r²SCAN predicts that the boron–oxygen complex (B_{C}–O_{C}) in carbon (Fd-3m) (charge -2, C1 symmetry, atom: the defect's O, with 1 C and 1 B as neighbours) has an on-site force constant (stiffest axis, with all other atoms held) of 52.9 eV/Å², an on-site force constant (middle axis, with all other atoms held) of 26.1 eV/Å² and an on-site force constant (softest axis, with all other atoms held) of 10.3 eV/Å².
HSE06 ΔSCF on r2SCAN geometries gives Pt on Mg's site in MgO (Fm-3m) (charge -2, atom: Pt with 4 O at 2.03 to 2.56 Å and 5 Mg at 2.34 to 2.60 Å, part of the defect) (remark: such values missed their lab check, which had only other elements) a core-level Pt 4f binding-energy shift (relative to Pt on Mg's site at charge +2) of -8.00 eV.
RPBE on r2SCAN geometries predicts that potassium diffusing by the vacancy mechanism in OsAl (Pm-3m) (Al-substitutional, in a pair with V_Al, rich limits at Δμi = 0 or zero vacancy formation energy, whichever is reached first, without other compounds) (remark: the same calculation in r2SCAN missed its lab check; diffusion in real samples may be far faster) has an activation energy of diffusion with equilibrium vacancies (Os-rich) of 3.92 eV and an activation energy of diffusion with equilibrium vacancies (Al-rich) of 4.65 eV.
r2SCAN+rVV10//rev-vdW-DF2 gives the reaction Mo(C6H6)2* → Mo(cyclo[CCHCHCHCHCH])(C6H6)* + H* on Si-terminated Mo5Si3(110) (remark: the same calculation in rev-vdW-DF2 missed its lab check) an activation barrier from the adsorbed reactant of 0.80 eV and an energy of the transition state relative to the gas-phase reactant of -0.41 eV.
HSE06 predicts that the germanium–sulfur complex (Ge_{Si}–S_{C}) in 4H-silicon carbide (P6_3mc) (C(h) and Si(h) sites, M = 1 μB (q = +1) and 0 μB (q = 0)) (remark: the pair isn't bound at some charges; such values missed their lab check) has a relaxation energy (charge +1, from the geometry of charge 0) of 0.56 eV, a Huang Rhys factor (charge +1, from the geometry of charge 0) of 11, an effective phonon energy (charge +1, along the +1/0 configuration coordinate) of 45 meV, a relaxation energy (charge 0, from the geometry of charge +1) of 0.34 eV, a Huang Rhys factor (charge 0, from the geometry of charge +1) of 5.9 and an effective phonon energy (charge 0, along the +1/0 configuration coordinate) of 49 meV.
r²SCAN gives ruthenium (Fm-3m) ([100] tensile test at a constant confining pressure of 4 GPa, other stresses relaxed, stress and strain measured from the hydrostatically compressed state) a transverse strain (perpendicular to the load and to [010], at 1% tensile strain) of -0.3 %, a transverse strain (perpendicular to the load and to [010], at 2.5% tensile strain) of -0.8 % and a transverse strain (perpendicular to the load and to [010], at 5% tensile strain) of -1.5 %.
r2SCAN with HSE06 band edges gives nitrogen incorporated on the oxygen sublattice (N_{O}) in cubic lanthanum oxide (Ia-3) (remark: this method missed its lab check on levels) a zero phonon line (electron capture at charge 0) of 2.73 eV, a relaxation energy (electron capture at charge 0) of 0.91 eV, a mean phonon energy (electron capture at charge 0) of 45 meV, a lower bound on the Huang Rhys factor (electron capture at charge 0) of 20.2, a classical barrier to nonradiative capture (electron capture at charge 0) of 0.91 eV and an emission width at 300 K (electron capture at charge 0) of 0.57 eV.
r²SCAN gives Sb on Si's site next to a vacancy of Si in diamond cubic Si (Fd-3m) (in its lowest form at each charge) (remark: the spin is unsure) a transition level above valence band (+1/0) of 0.04 eV, a pressure coefficient of the transition level's height above the valence band (+1/0) of -14 meV/GPa and a pressure coefficient of the transition level's depth below the conduction band (+1/0) of -3 meV/GPa.
DD-r2SCAN gives fluorine incorporated on the oxygen sublattice (F_{O}) in disilicon dinitride oxide (Cmc2_1) (spin state with total moment 1 μB for defect charge 0 and 0 μB for defect charge -1, metastable form of the defect at charge -1) (remark: one charge is never the lowest (negative U); such values missed their lab check) a relaxation energy (charge 0, from the geometry of charge -1) of 1.48 eV, a Huang Rhys factor (charge 0, from the geometry of charge -1) of 33, an effective phonon energy (charge 0, along the 0/-1 configuration coordinate) of 40 meV, a relaxation energy (charge -1, from the geometry of charge 0) of 1.50 eV, a Huang Rhys factor (charge -1, from the geometry of charge 0) of 32 and an effective phonon energy (charge -1, along the 0/-1 configuration coordinate) of 41 meV.
r2SCAN-D4//ωB97X-D3(BJ) gives the process e⁻ + Cr(CO)5(PF3) → Cr(CO)5 + PF3⁻ (dissociative attachment, gas phase) (remark: not checked against measurements) a thermochemical threshold energy at 0 K of 1.96 eV.
rev-vdW-DF2//r2SCAN+rVV10 gives the reaction O-H* + Ni(iPr-amd)2 → O-Ni(iPr-amd)* + HiPr-amd (first ligand exchange; iPr-amd = N,N'-diisopropylacetamidinato) on hydroxylated α-Al2O3(0001), with 15.3 bridging OH per nm² (1.37 nm² cell) (remark: not checked against measurements) an adsorption energy before reaction (negative if bound) of -1.82 eV, a reaction energy (from the separated reactants to the separated products) of 0.06 eV, a reaction energy (from the separated reactants to the separated products, at the best site found) of -0.27 eV, a reaction energy (from the separated reactants to the adsorbed products, before desorption) of -1.03 eV and a desorption energy of the gaseous product of 1.09 eV.
LDA predicts that an α-In2Se3-type monolayer of In2SSe2 (S-In-Se-In-Se from the bottom) (the polar form is the one with its fourfold metal below, in the reversed form with its fourfold metal above, on the polar form's lattice) (remark: not checked against measurements) has an energy relative to the polar form of 6.50 meV per 5-atom cell and an electrostatic potential step (vacuum above minus below) of 1.486 V.
r²SCAN gives the silicon–vacancy complex (Si_{Al}–V_{Al}) in rhombohedral lanthanum aluminate (defect charge of -2) a Bader charge of O (one atom 0.3 Å from the defect's centre) of -1.48 e, a Bader charge of La (one atom 2.6 Å from the defect's centre) of 2.15 e, a Bader charge of O (mean over 2 atoms 2.6 Å from the defect's centre) of -1.57 e, a Bader charge of O (mean over 2 atoms 2.7 Å from the defect's centre, the lower in value of 2 sorts there) of -1.57 e, a Bader charge of O (mean over 2 atoms 2.7 Å from the defect's centre, the higher in value of 2 sorts there) of -1.45 e and a Bader charge of O (mean over 2 atoms 2.9 Å from the defect's centre) of -1.45 e.
RPBE//rev-vdW-DF2 predicts that the reaction N2H4* → 2 NH2* on Mo(110) precovered with 6.2 I per nm² (1.12 nm² cell) (remark: not checked against measurements) has a reaction energy (each species adsorbed separately) of -2.37 eV.
r²SCAN predicts that ruthenium incorporated on the magnesium sublattice (Ru_{Mg}) in normal spinel magnesium aluminate has a Bader charge of the Ru atom (defect charge -2) of -0.08 e.
HSE06 predicts that O vacancy with 2 added H atoms near the monoclinic HfO2(001)/amorphous SiO2 interface (a-SiO2 side of interface 1, d = 6.2 Å) (remark: one site in one model; includes a wider rearrangement of the stack; the passivant doesn't stay bonded at the defect; an unsure charge correction; not checked against measurements) has a binding energy (positive if bound) relative to 2 separate atoms of interstitial H 3.2 Å into the amorphous SiO2 (Fermi level at the VBM of monoclinic HfO2) of -2.14 eV and a binding energy (positive if bound) relative to 2 separate atoms of interstitial H 3.2 Å into the amorphous SiO2 (Fermi level at mid-gap of monoclinic HfO2) of -2.14 eV.
optB88-vdW//rev-vdW-DF2 gives the reaction SiH2Cl2* → SiH2Cl* + Cl* on Co/Si-terminated CoSi(100) precovered with 1.9 (EtCp) per nm² (lateral cell area: 1.56 nm²) (remark: the same calculation in rev-vdW-DF2 missed its lab check on clean surfaces' barriers; the barrier may be too high, as the path starts above the reactants' lowest state; the clean surface's value is doubtful; the clean surface's cell may differ in width) an energy of the transition state less that on the clean surface, both relative to the gas of 0.09 eV.
r2SCAN on r2SCAN+rVV10 geometries predicts that a surface Hf atom (bonded to 4 O and 2 F, and to O of the adsorbate; 1.0 Å below the adsorbate-free surface's top heavy atom) beside intact adsorbed acetic acid on fluorinated monoclinic HfO2(001), with 7.6 bridging F per nm² (coverage 0.95 per nm²) (remark: one of several forms of this termination; the surface is metastable, as it has a lower form) has a Bader charge of Hf (ground state) of 2.70 e and a Bader charge of Hf (with the core hole, counting its charge) of 2.87 e.
r²SCAN predicts that an O atom (bonded to 3 In and 1 Zn; 3.63 Å from the defect) at an O vacancy with one H 2.2 Å away (charge -1; as H on metal; the missing O was bonded to 2 In and 2 Ga; the metals nearest to the vacant site are In at 1.5 Å, Zn at 1.7 Å, In at 2.3 Å, Ga at 2.8 Å and Ga at 3.7 Å) in amorphous phase of In-Ga-Zn-O with 4:2:3 cation stoichiometry (remark: such values missed their lab check; a learned potential made the glass; metals trap two of the electrons, and in HSE06 such forms are almost never as stable as charge +1) has a quadrupole coupling C_Q of ¹⁷O of 2.37 MHz and a field-gradient asymmetry η of 0.31.
RPBE on rescaled r2SCAN geometries predicts that a substrate-free layer, 1.76 nm thick, parallel to the (100) plane of tantalum nitride (Fm-3m) (8 atomic layers thick, [011] transport direction, T = 300 K) (remark: not checked against measurements) has a ballistic conductance per width of 27.0 G₀/nm, a ballistic conductance per cross-sectional area of 1.18 ×10¹⁵ S/m², a ratio to the bulk's ballistic conductance per area of 0.730 and a ratio to the bulk's conductivity (at the same constant relaxation time) of 0.577.
HSE06 gives the manganese–vacancy complex (Mn_{Ga}–V_{N}) in gallium nitride (charge -1, spin 2, about C1 symmetry, nucleus: N with 4 Ga at 1.94 to 1.95 Å, 4.31 Å from the atom with the most spin) (remark: may be spin-contaminated) a principal ¹⁴N hyperfine value (smallest in size) of -3.16 MHz, a principal ¹⁴N hyperfine value (middle in size) of -3.18 MHz, a principal ¹⁴N hyperfine value (largest in size) of -3.97 MHz and a core-polarization part of the isotropic ¹⁴N hyperfine coupling of 0.29 MHz.
PBEsol ΔSCF on r2SCAN+rVV10 geometries predicts that a Cl atom (bonded to 3 W of the surface) of reacted SiCl2 (split into ClSi (on W) and Cl (on W)) on pristine tungsten (110) substrate (adsorbed at a surface density of 0.88 × 10¹⁴ per cm²) (remark: its lab check passed, but had no case like this; other products may be lower) has a core-level Cl 2p3/2 binding energy (from the Fermi level, calibrated to one measured line) of 199.66 eV.
rev-vdW-DF2 predicts that an ordered monolayer of the phosphonic acid C6H2F5O3P (R-PO(OH)2 → RPO3H* + ½ H2, R = pentafluorophenyl) on bare (110)-oriented NiAl surface (grafting density 2.89 molecules/nm², 1 per simulation cell) (remark: this kind of calculation missed its lab check) has a monolayer thickness (from the uncoated surface's top atom to the molecules', not counting H) of 7.4 Å.
DD-PBE0 on HSE06 geometries predicts that the gallium–lanthanum complex (Ga_{Hf}–La_{Hf}) in HZO (Pc) (polar orthorhombic phase, Hf and Zr in alternate (001) planes, charge -1, spin 1/2, about C1 symmetry, nucleus: O with 1 Ga at 1.93 Å, 1 O at 2.09 Å, 1 Zr at 2.13 Å and 1 La at 2.44 Å, 2.09 Å from the atom with the most spin) (remark: this charge is never the stable one) has an isotropic ¹⁷O hyperfine coupling a of -70.2 MHz, an axial ¹⁷O hyperfine coupling b (A∥ = a + 2b) of -70.7 MHz and a net spin on the atom (in its Voronoi cell) of 0.435 electrons.
G0W0@ωB97X-D3(BJ)//ωB97X-D3(BJ) predicts that gaseous Hf(NH2)(NMe2)2 (name: amidobis(dimethylamido)hafnium) (remark: not checked against measurements) has a binding energy of occupied level 13 (counted from the highest, with levels of like energy grouped) of 15.4 eV, a binding energy of occupied level 14 (counted from the highest, with levels of like energy grouped) of 15.8 eV, a binding energy of occupied level 15 (counted from the highest, with levels of like energy grouped) of 15.9 eV, a binding energy of occupied level 16 (counted from the highest, with levels of like energy grouped) of 19.8 eV, a binding energy of occupied level 17 (counted from the highest, with levels of like energy grouped) of 22.8 eV and a binding energy of occupied level 18 (counted from the highest, with levels of like energy grouped) of 25.3 eV.
HISS predicts that interstitial O in amorphous In-Ga oxide (In:Ga = 1:1) (at a site where it rests at charge 0 as a peroxide ion, with O bonded to Ga at 1.91 Å, In at 2.38 Å, and O bonded to In at 2.12 Å, In at 2.13 Å) (remark: a learned potential made the glass; not checked against measurements, and a related check on crystals missed; a single hole may be bound too weakly; one site in one model) has an effective correlation energy U of -1.19 eV.
ωB97M-V//ωB97X-D3(BJ) predicts that the gas-phase abstraction SiH(N(CH3)2)3 + CH3 → Si(N(CH3)2)3 + CH4 has a reaction enthalpy at 298 K of -37.8 kJ/mol, a Gibbs energy of reaction at 100 °C and 1 bar of -41.6 kJ/mol, a Gibbs energy of reaction at 200 °C and 1 bar of -42.1 kJ/mol, a Gibbs energy of reaction at 300 °C and 1 bar of -42.3 kJ/mol and a Gibbs energy of reaction at 400 °C and 1 bar of -42.2 kJ/mol.
PW6B95-D3(BJ)//ωB97X-D3(BJ) predicts that the gas-phase oxygen atom transfer reaction IrCl(CO)3 + N2O → IrOCl(CO)3 + N2 (remark: the same calculation in ωB97M-V missed its lab check on activation energies; part of the path wasn't followed, so the barrier may be higher; a far lower saddle may exist) has an activation enthalpy at 298 K (from separated reactants, singlet path) of 199.9 kJ/mol.
r2SCAN with a full core hole gives an O atom (neighbours Ga at 1.83 Å (which has 4 O), Ga at 1.91 Å (5 O), Zn at 2.03 Å (5 O)) in a-GaZnO (Ga:Zn = 5:1) (quenched structure 6, no defects, broadening of 1 eV, energy axis shifted so the ZnO peak matches experiment) (remark: not checked against measurements; a learned potential made the glass) a peak cross-section of the O K-edge absorption (1st of 4 peaks) of 1.20 Mb, a peak cross-section of the O K-edge absorption (2nd of 4 peaks) of 0.75 Mb, a peak cross-section of the O K-edge absorption (3rd of 4 peaks) of 0.52 Mb and a peak cross-section of the O K-edge absorption (4th of 4 peaks) of 0.44 Mb.
rev-vdW-DF2 gives an ordered monolayer of the amine C12H27N (R-NH2 → RNH2*, R = dodecyl) on pristine (111) facet of Rh (grafting density 4.6 molecules/nm², 2 per simulation cell) (remark: this kind of calculation missed its lab check; such changes were mostly too negative) a change in work function on coating of -3.15 eV.
r²SCAN predicts that an O atom (bonded to 4 Zn; 3.25 Å from the defect) at an O vacancy (charge 0; the missing O was bonded to 1 In and 3 Zn; nearest metals Zn at 1.8 Å, Zn at 1.9 Å, In at 2.2 Å, Zn at 2.8 Å and Zn at 3.4 Å) in a-InZnO (In:Zn = 1:3) (remark: not checked against measurements; a learned potential made the glass; with the core hole its sign may differ) has an initial-state O 1s binding-energy shift (relative to its element's mean in the defect-free film) of 0.13 eV and an initial-state O 1s binding-energy shift (relative to the same atom without the defect) of 0.01 eV.
optB86b-vdW on r2SCAN geometries gives chromium diffusing by the vacancy mechanism in Ti2AlC (P6_3/mmc) (substituting for Al, as a complex with a vacant Al site) (remark: the same calculation in r2SCAN missed its lab check) an activation energy of diffusion at a fixed vacancy concentration of 0.73 eV.